Formula & Space group & System & observed & Functional & Remark & Result \\
\hline
titanium(III) nitride (TiN) & No. 225 & (7 11 9) facet, unreconstructed, vicinal to Ti-ended (111), second lowest-energy edge termination in PBEsol at midway chemical potentials, whose least coordinated atom is Ti with 2 neighbours, stoichiometric & - & LDA on rescaled PBEsol geometries & not checked against measurements & workfunction 4.3 eV \\
Ni & Fm-3m & (223) surface, unreconstructed, vicinal to (111) & Ni (Fm-3m): work function = 5.04 eV & GGA-PBEsol & not checked against measurements & workfunction 5.0 eV \\
Cu$_{3}$Sn & No. 59 & (100) facet, D0a structure, axes b < c < a, 16.4 Å slab, relaxed in the 1×1 cell, cut between atomic planes 1.35 Å apart, with Cu and Sn outermost on one side and Cu on the other & - & r²SCAN & - & workfunction (on the side cut with Cu and Sn outermost) 4.3 eV; workfunction (on the side cut with Cu outermost) 4.5 eV \\
carbon (C) & No. 194 & (11-20) facet, graphitic structure, 16.0 Å slab, relaxed in the 1×1 cell, cut between atomic planes 1.23 Å apart & C (graphite, P63/mmc): work function = 4.9 eV & r2SCAN+rVV10 & may depend on the slab's thickness; the clean faces are a reconstruction, which may need heat to form & workfunction 5.2 eV \\
tungsten silicide (WSi$_{2}$) & - & (4 3 -1) facet, C11b structure, unreconstructed, vicinal to (110), lowest-energy edge termination in PBEsol at midway chemical potentials, whose least coordinated atom is Si with 5 neighbours, stoichiometric & - & LDA on rescaled PBEsol geometries & not checked against measurements & workfunction 4.6 eV \\
Rh & Fm-3m & (320) surface, unreconstructed, vicinal to (110) & Rh (fcc, Fm-3m): work function = 4.98 eV (298 K) & LDA on rescaled PBEsol geometries & not checked against measurements & workfunction 4.9 eV \\
TiSi2 & Cmcm & (110) surface, C49 structure, axes a < c < b, 17.1 Å slab, relaxed in the 1×1 cell, cut between atomic planes 0.70 Å apart, with Ti outermost on both sides & TiSi2 (Fddd): work function = 4 eV (approximate mid-value of reported values) & r²SCAN & r2SCAN probably overstates the clean faces' magnetism & workfunction 3.4 eV \\
platinum (Pt) & No. 225 & (301) facet, unreconstructed, vicinal to (100) & Pt (fcc, Fm-3m): work function = 5.65 eV (298 K) & GGA-PBEsol & not checked against measurements & workfunction 5.5 eV \\